r²SCAN+rVV10//rev-vdW-DF2 predicts that Al(CH3CH(CH2)CH3)Cl* → Al(CH3CH(CH2)CH3)* + Cl* on the Al/Rh-terminated RhAl(110) surface (remark: the same calculation in rev-vdW-DF2 missed its lab check) has an activation barrier from the adsorbed reactant of 0.06 eV.
CCSD(T)//ωB97X-D3(BJ) gives the gas-phase dissociative electron attachment e⁻ + tBuOH → tBu + OH⁻ (parent molecule: tert-butanol) (remark: not checked against measurements) a thermochemical threshold energy at 0 K of 2.30 eV.
r2SCAN meta-GGA gives W on Cu's site at the intrinsic stacking fault on (111) in Cu [Fm-3m] (remark: not checked against measurements) a segregation energy (on the site nearest the fault plane, negative if bound) of 0.066 eV and a segregation energy (on the lowest site near the fault, negative if bound) of -0.016 eV.
rev-vdW-DF2 predicts that an ordered monolayer of the carboxylic acid C12H24O2 (R-COOH → RCOO* + H*, R = undecyl, H* on a surface anion) on bare monoclinic HfO2(-111) (4.58 molecules per nm², 2 per cell) (remark: this kind of calculation missed its lab check; such changes were mostly too negative) has a change in work function on coating (the step in the vacuum level, with no band bending) of -1.42 eV.
HSE06 hybrid DFT predicts that Ca on Al's site in α-Al2O3 [R-3c] (with the pure elements as reservoirs) (remark: a lower state may be missing; not checked against measurements) has a formation energy with Fermi level in mid gap of 2.47 eV, a most stable charge with Fermi level in mid gap of -1 e, a formation energy with Fermi level at valence band top (charge +1) of 4.69 eV, a formation energy with Fermi level at valence band top (charge 0) of 5.58 eV and a formation energy with Fermi level at valence band top (charge -1) of 6.53 eV.
r²SCAN+rVV10 predicts that a single Ru adatom on one layer of pseudomorphic Ta on W(110) (remark: this method missed its lab check on metal adatoms; the added element's arrangement is assumed) has an adsorption energy from the free atom (negative if bound) of -6.578 eV.
RPBE//r²SCAN+rVV10 predicts that the reaction ZrI3* + F* + SiI4(g) → ZrI4* + SiFI3(g) at a top Zr atom (originally bonded to 6 F) on β-ZrF4 (100) surface (simulation cell with a 1.54 nm² cross-section parallel to the surface) (remark: not checked against measurements) has a reaction energy of the ligand's uptake of -0.58 eV.
HSE06 on r²SCAN+rVV10 geometries gives (Mg, Hf)-codoped GaN in the rocksalt structure (8.33% and 8.33% of cation sites, respectively) (0 GPa, Ga40Mg4Hf4N48 quasirandom supercell, single configuration) (remark: the same calculation in r2SCAN+rVV10 missed its lab check) an energy relative to the wurtzite phase of 681.6 meV per formula unit.
rev-vdW-DF2 gives OH adsorbed on Co(0001) a net Bader charge on the adsorbate of -0.57 e, a work function change on adsorption (one adsorbate per 0.85 nm²) of -0.54 eV and a highest harmonic wavenumber of the adsorbate of 3648 cm-1.
HSE06 (partly with r²SCAN force constants) + T-matrix and Boltzmann transport predicts that boron on the indium site (B_In) in indium gallium zinc oxide (ZnInGaO4) [R3m] (mean over crystal directions, ordered approximant, uncharged defects at 1 x 10^20/cm3, boron relaxed out of the substitutional site, much like a close vacancy–interstitial pair) (remark: the same calculation in r2SCAN missed its lab check; the real, disordered material conducts heat much less well) has a lattice thermal conductivity at 300 K (with only the defect's mass change) of 23.5 W/(m K) and a lattice thermal conductivity at 300 K (with only the defect's force-constant change) of 16.3 W/(m K).
CCSD(T)//ωB97X-D3(BJ) predicts that gaseous CH3F (name: fluoromethane) has a vertical ionization energy of 13.37 eV and an adiabatic ionization energy of 12.51 eV.
r²SCAN+rVV10 predicts that o-HfO2 (Pca2₁, polar) with 1.56% of O sites vacant and uncompensated ((001) epilayer, biaxial strain ε_∥ = +2%, cell contents Hf32O63) has a volume per cation site of 33.96 Å³, a mean polar displacement of the anions from their fluorite sites of 0.276 Å and a mean in-plane stress (positive if tensile) of 8.8 GPa.